Computed values

ωB97M-V//ωB97X-D3(BJ) gives the gas-phase dissociation BMe(OtBu)⁻ → B(OtBu) + CH3⁻ (remark: not checked against measurements) a fragmentation energy at 0 K of 2.32 eV.
DFT-r2SCAN predicts that N_O in amorphous In-Ga-Zn-O (In:Ga:Zn = 3:2:1) (at an O site originally bonded to Ga at 1.97 Å, In at 2.12 Å, In at 2.19 Å, In at 2.22 Å, Fermi level at the conduction band minimum, against ½N2 and ½O2) (remark: a learned potential made the glass; not checked against measurements, and a related check on crystals missed; a single hole may be bound too weakly; one site in one model) has a charged-state formation energy (q = 0) of 4.63 eV.
PBE0-D3(BJ)/SMD//B3LYP-D4 with no outer waters predicts that the reaction [SiO<sub>2</sub>(OH)<sub>2</sub>]²⁻ + C<sub>2</sub>H<sub>5</sub>NO<sub>2</sub> ⇌ [SiO(C<sub>2</sub>H<sub>3</sub>NO<sub>2</sub>)(OH)<sub>2</sub>]²⁻ + H<sub>2</sub>O in aqueous solution (ligand, in any protonation state: acetohydroxamate) (remark: not checked against measurements, and ωB97M-V/SMD's mean absolute error on binding constants is 8.1 log units) has a log K<sub>eq</sub> at 25 °C of 4.2.
r2SCAN + SOC + Boltzmann transport gives D022 TaNi3 [I4/mmm] (remark: the same calculation in r2SCAN missed its lab check) an electron-phonon resistivity at 373 K along [100] of 11.4 μΩ-cm, a phonon-limited electrical resistivity along c at 373 K of 15.4 μΩ-cm and a directionally averaged electron-phonon resistivity at 373 K of 12.5 μΩ-cm.
DFT-r2SCAN gives the 12 In atoms in amorphous multicomponent oxide with In, Ga and Zn cations in a mole ratio of 1:3:2 (defect-free, quenched sample 5) (remark: such values missed their lab check, which had only other elements; a learned potential made the glass) a ¹¹⁵In C_Q magnitude averaged over all sites of 196 MHz, a ⟨abs(C_Q)⟩ of ¹¹⁵In over the 7 sites with 5 In–O bonds each of 215 MHz and a ⟨abs(C_Q)⟩ of ¹¹⁵In over the 5 sites with 6 In–O bonds each of 168 MHz.
rev-vdW-DF2//r2SCAN+rVV10 predicts that the ligand transfer F* + SiHCl(CH3)2 → H* + SiFCl(CH3)2, which hands H to a top Zn atom (originally bonded to 4 F and 1 O) on F-terminated wurtzite ZnO(10-10) with 11.9 F/nm² (1.34 nm² cell) (remark: r2SCAN+rVV10 missed its lab check on barriers; other bonds change too; the surface is metastable, as it has a lower form) has an activation energy E<sub>a</sub>, referenced to the adsorbed state of 0.59 eV, a transition state energy with respect to the separated reactants of 0.14 eV, a reverse activation barrier relative to the adsorbed products of 0.87 eV and a max_(i<j) (E<sub>j</sub> − E<sub>i</sub>) along the reaction path, including desorption of 0.62 eV.
BEEF-vdW on rescaled rev-vdW-DF2 geometries predicts that Ni-terminated δ-Ni<sub>2</sub>Si(100) with Ti substituted for one Si atom 3.1 Å below the surface (axes b < a < c) (remark: the same calculation in rev-vdW-DF2 missed its lab check on pure metals) has an energy change on moving the impurity to this site from an equivalent site 3.5 Å below the surface of -0.06 eV.
B2GP-PLYP-D3(BJ)//ωB97X-D3(BJ) gives dissociative ionization of gaseous ZnH(OH) to ZnH⁺ + OH + 2e⁻ by electron impact (remark: not checked against measurements) a thermochemical threshold at 0 K of 12.22 eV.
r2SCAN + Boltzmann transport with a constant mean free path predicts that YMgGa [P-62m] (r2SCAN structure) (remark: this method missed its lab check; the mean Hall coefficient's sign depends on the scattering that is assumed; the bands' parts of the mean Hall coefficient nearly cancel, so unequal scattering could change even its sign; so anisotropic that a polycrystal's value can lie far from the mean) has an initial slope dρ_H/dB of the ordinary Hall resistivity for B ∥ a at 295 K (negative if electron-like) of -75.3 ×10⁻¹⁰ m³/C, an ordinary weak-field Hall coefficient at 295 K with the field along the c axis (negative for electron-like carriers) of 93.3 ×10⁻¹⁰ m³/C and a directional mean of the ordinary Hall coefficient for ω<sub>cτ</sub> ≪ 1 at 295 K (R<sub>H</sub> < 0 for electrons) of -19.1 ×10⁻¹⁰ m³/C.
RPBE ΔSCF on r2SCAN+rVV10 geometries predicts that a P atom (in PH2; bonded to 2 H, and to 2 Ir of the surface) of reacted PH3 (split into PH2 (on Ir) and H (on Ir)) on pristine Ir(111) (coverage 0.98 per nm²) (remark: not checked against measurements; other products may be lower) has a P 2p3/2 binding energy shift relative to P bonded to 3 H in gas-phase PH<sub>3</sub>, with the work function of the adsorbate-free surface added of -1.72 eV.
PBEsol on r2SCAN geometries predicts that slip by 1/3[-12-10] on the (10-10) plane in GaP (gallium monophosphide) [P6<sub>3</sub>mc, #186] (between atomic planes 2.22 Å apart) (remark: not checked against measurements) has an unstable SFE with both in-plane and out-of-plane relaxation of 1289 mJ/m².
LAK on r2SCAN geometries gives an O atom (bonded to 2 In and 1 Ga; 3.80 Å from the defect) at an O vacancy (charge +2; the missing O was bonded to 1 In, 1 Ga and 2 Zn; nearest metals Zn at 2.1 Å, Zn at 2.2 Å, In at 2.4 Å, Ga at 2.5 Å and In at 3.0 Å) in amorphous multicomponent oxide with In, Ga and Zn cations in a mole ratio of 2:1:3 (remark: such values missed their lab check; a learned potential made the glass) a ¹⁷O QCC (C_Q) of 4.62 MHz.
HSE06 on r2SCAN geometries predicts that an O atom (bonded to 1 In and 2 Zn; 3.63 Å from the defect) at an O vacancy (charge +2; the missing O was bonded to 1 In and 3 Zn; nearest metals Zn at 1.9 Å, In at 2.1 Å, Zn at 2.2 Å, Zn at 3.1 Å and Zn at 3.2 Å) in a-In-Zn-O (cation ratio In:Zn = 1:1) (remark: such values missed their lab check; a learned potential made the glass) has a ¹⁷O QCC (C_Q) of 4.00 MHz.
r2SCAN+rVV10 gives antipolar o-ZrO<sub>2</sub> (Pbca) containing 6.25 cation% Ge in successively filled adjacent cation layers perpendicular to [010] of the polar phase (stress-free, Zr30Ge2O64 cell) an average volume per cation of 33.28 Å^3.
optB88-vdW//rev-vdW-DF2 gives hydrogen transfer from adsorbed C<sub>2</sub>H<sub>4</sub> to the Si-terminated (10-11) surface of hexagonal MoSi<sub>2</sub> to form adsorbed CH<sub>2</sub>CH (remark: not checked against measurements) a reaction energy with each species adsorbed separately of 0.13 eV.
r2SCAN + Boltzmann transport with a constant mean free path gives SnIrZr [P-62m, #189] (r2SCAN structure) (remark: not checked against measurements) an orbital magnetoresistance with the field perpendicular to the current (three-axis average, field × mean free path = 100 T nm) of 0.60 %, an orbital magnetoresistance with the field perpendicular to the current (three-axis average, field × mean free path = 1000 T nm) of 42 %, a longitudinal orbital magnetoresistance Δρ/ρ at Bℓ = 100 T nm, averaged over three axes of 0.20 % and a longitudinal orbital magnetoresistance Δρ/ρ at Bℓ = 1000 T nm, averaged over three axes of 7.2 %.
HSE06-D3(BJ)//r2SCAN+rVV10 predicts that the reaction [C2H5O]* + MoCl5 → Cl* + [C2H5O]MoCl4 at a full inhibitor layer of ethanol (bound by EtOH + OH* → C2H5O* + H2O; 5.9 per nm²), less one molecule per cell, on amorphous HfO<sub>2</sub> with 6.7×10¹⁴ OH/cm² (1.19 nm² cell) (remark: not checked against measurements; in the adsorbed product the ligand only bridges to the surface; one patch of a glass that a learned potential made) has a reaction energy from the separated reactants to the adsorbed products of -2.31 eV.
PBEsol ΔSCF on r2SCAN geometries gives Se on O's site in beta-Ga2O3 [C2/m] (charge 0, on the O site with 3 Ga at 1.84 to 1.94 Å, atom: O with 4 Ga at 1.89 to 2.11 Å, 2.9 Å from the defect) (remark: such values missed their lab check) an O 1s core-level shift relative to the same site in the perfect crystal of -0.27 eV and an O 1s core-level binding energy shift relative to the average over O sites in the perfect crystal of -0.16 eV.
PBE0-D3(BJ) predicts that the gas-phase reaction SiBrI3 → SiBrI2 + I has a molar reaction enthalpy at 298 K of 267.7 kJ mol⁻¹ and a ΔrS at 298 K, 1 bar of 151 J/(mol K).
ωB97M(2)//PBE0-D3(BJ) predicts that the gas-phase reaction YCp2Ph → YCp2 + Ph (remark: not checked against measurements) has a bond strength as the dissociation enthalpy at T = 298 K of 346.1 kJ mol⁻¹.
DFT-r2SCAN predicts that F lattice diffusion in bcc W (remark: this method missed its lab check) has an overall diffusion activation energy (migration plus any defect formation) of 0.96 eV.
HSE06 on r2SCAN geometries gives an In atom (bonded to 6 O at 2.11 to 2.29 Å) in amorphous multicomponent oxide with In, Ga and Zn cations in a mole ratio of 3:1:1 (defect-free, quenched sample 4) (remark: such values missed their lab check, which had only other elements; a learned potential made the glass) an indium-115 quadrupolar coupling C_Q of 138 MHz.
rev-vdW-DF2 predicts that the reaction CH3O* → CH3* + O* on Ru(0001) (remark: this method missed its lab check) has an energy barrier for the surface reaction from the adsorbed initial state of 1.27 eV.
r2SCAN+rVV10 predicts that a substrate-free ZrO<sub>2</sub> film with a thickness of 8 cation layers, cut parallel to the (111) plane of the polar Pca21 crystal (polar axis c, in-plane lattice relaxed, with areas as cut, bare) (remark: the same calculation in HSE06 missed its lab check; the k-mesh can miss a band edge) has a depth of the bulk valence band maximum below the vacuum level of the positive polar face of 6.06 eV and an ionization energy (IE) from the bulk VBM at the face with negative polarization charge of 8.77 eV.
r2SCAN+rVV10 gives polar orthorhombic (Pca21) Hf0.5Zr0.5O2 with Sc on 6.25% of the cation sites and compensating vacancies on 1.56% of the O sites ((001) film at 0% biaxial strain, one quasi-random Hf15Zr15Sc2O63 cell) (remark: not checked against measurements) an average low-frequency dielectric constant at constant strain of 22.6, a static dielectric constant perpendicular to the film plane at constant strain of 24.3, a direction-averaged optical permittivity of 4.85, a long-axis (a) static dielectric constant, strain-clamped of 19.8, a static relative permittivity ε<sub>r</sub> along the b axis at constant strain of 23.9 and a static relative permittivity ε<sub>r</sub> along the polar c-axis at constant strain of 24.3.
LAK gives La on Ru's site in a stack of amorphous HfO2 between Ru(0001) electrodes (1.0 Å from the electrode's outer plane at interface 1, at a site bonded to 1 Hf + 9 Ru, 10.5×10¹³ per cm²) (remark: one site in one model; the defect moves or rebonds away from this site; far spins add noise; not checked against measurements) a ΔE<sub>f</sub> at the electrode Fermi energy (reference states: dhcp-La, hcp-Ru) of 0.57 eV.
rev-vdW-DF2 predicts that Si<sub>2</sub>H<sub>6</sub>* dissociation to 2 SiH<sub>3</sub>* on Mo(110) pre-covered with 7.1 F atoms/nm² (1.12 nm² cell) (remark: this method missed its lab check on clean surfaces' barriers; the layer rearranges into a higher form than its reference, and a lower one may exist; an adsorbate has partly split; an adsorbed state may be short-lived; it may split as it lands; further bonds break past the saddle) has an energy barrier for the surface reaction from the adsorbed initial state of 0.25 eV.
LAK on r2SCAN geometries predicts that a Zn atom (with a share of the trapped electrons; neighbours O at 1.92 and 2.03 Å; H at 2.01 Å; nearest metal Zn at 2.44 Å; 2.01 Å from the defect) at an O vacancy holding one H (charge -1; as H on metal; the missing O was bonded to 4 Zn; nearest metals Zn at 1.8 Å, Zn at 1.9 Å, Zn at 2.1 Å, Zn at 2.7 Å and Zn at 3.1 Å) in amorphous In-Zn oxide (In:Zn = 1:5) (remark: such values missed their lab check; a learned potential made the glass; it may ionize in a larger cell; metals trap two of the electrons, and in HSE06 such forms are almost never as stable as charge +1) has a ⁶⁷Zn quadrupolar coupling constant C_Q of 27.1 MHz and an asymmetry parameter η of the electric field gradient tensor of 0.74.
PBE0-D3(BJ) gives the gas-phase reaction CrO2(OtBu)2 → CrO2(OtBu) + OtBu a reactant Cr-O distance to the leaving group of 1.725 Å, a cumulative Wiberg-Mayer bond order of the leaving ligand to the remaining fragment of 0.89, a relaxed force constant of the dissociating bond of 422 N/m, a Σq_Bader over the atoms of the leaving ligand, reactant state of -0.39 e and a D<sub>e</sub> (frozen fragment geometries) of 336 kJ mol⁻¹.
scalar-relativistic ωB97M-V predicts that a free pair of neutral copper and hafnium atoms (lowest electronic state found, spin-unrestricted) (remark: unlike r2SCAN's) has a net unpaired electron count at an internuclear distance of 0.4 Å of 1.
HSE06 (partly with r2SCAN force constants) + T-matrix and Boltzmann transport predicts that Cl replacing C in β-carborundum (charge +1, no free-carrier scattering, 1e20 defects/cm³) (remark: the same calculation in r2SCAN missed its lab check on dopants that give free carriers; the defect's scattering is probably a little low; may not be converged in the phonon mesh; from a small supercell, whose images affect the defect strongly) has a κ<sub>lat</sub>(200 K) of 369 W/m-K, a κ<sub>lat</sub>(400 K) of 189 W/m-K and a κ<sub>lat</sub>(600 K) of 133 W/m-K.
transition-state theory on optB88-vdW//r2SCAN+rVV10 predicts that the reaction O-H* + Ru(tmm)(CO)3 → O-Ru(CO)3(tmm·H)* (Ru(tmm)(CO)3 = tricarbonyl(trimethylenemethane)ruthenium) at a full inhibitor layer of butylphosphonic acid (bound by BuPO3H2 + OH* → PC4H10O3* + H2O; 1.4 per nm²) on amorphous WO<sub>3</sub>, OH coverage 4.1 nm⁻² (native WOx model) (1.46 nm² cell, gas at 10 Pa) (remark: not checked against measurements; one patch of a glass that a learned potential made; the product can fall back, so it assumes a further step that takes 1 s; with estimated vibrations) has a lg(r<sub>net</sub> / s⁻¹) per site, competing pathways excluded, T = 150 °C of -1.7, a lg(r<sub>net</sub> / s⁻¹) per site, competing pathways excluded, T = 250 °C of -4.0 and a lg(r<sub>net</sub> / s⁻¹) per site, competing pathways excluded, T = 350 °C of -5.6.